First-principles data

Crystal; Space group; Method; Magnetisation [T]
Bi2MnCrO6; P1, triclinic; r2SCAN+U; 0.66